Simulation summary

Within DFT (PBE), AsGa3Sb2(11-20) (P3m1) (6.3 Å thick) is found to have an electron affinity (EA) of 4.52 eV.
An As_Se center in MoSe2Te2W (P-6m2) (substituted fraction x = 1/8) was studied in PBE+D3(BJ), where its unit-cell edge length a equals 3.395 angstrom, its c-axis lattice parameter equals 12.92 angstrom, its mean dopant–neighbour distance over the 3 closest atoms equals 2.548 angstrom and its relative change in volume per atom equals -1.234 %.
Within MACE-MPA-0 (machine-learned potential), AlGaO3 (R3c) is found to have a VRH shear modulus G of 116.4 GPa, a Hill Young's modulus EH of 296.7 GPa, an elastic stiffness constant C11 of 408.0 GPa, an elastic stiffness constant C12 of 165.6 GPa, an elastic stiffness constant C13 of 119.5 GPa and an elastic stiffness constant C33 of 360.5 GPa.
TiSiO4 (P2) was studied in DFT (PBEsol), where its mean atomic volume equals 15.9 Å³/atom.
A Lu_Zr center in GePtZr (F-43m) (substituted fraction x = 1/8) was studied in DFT (PBE), where its energy of substitution equals 0.49 eV.
Within DFT (r2SCAN), a V_B^{0} center in AlB2-type hafnium diboride (P6/mmm) (24 atoms/cell) is found to have a mean outward relaxation of the nearest neighbours around the defect of 0.039 angstrom and a largest displacement of a host atom of 0.039 angstrom.
Within LAK, zinc-blende aluminum antimonide(110) (6.5 Å thick) is found to have an E_vac − E_VBM of 4.97 eV. As measured, the (110) surface of AlSb (F-43m) has an ionisation energy of 5.15 eV (single crystal, (110) face, photoelectric threshold).
Within PET-OMat-S (machine-learned potential), Ge2MoSi2W(110) (C2/m) (6.1 Å thick) is found to have a surface energy of 1.72 J/m2.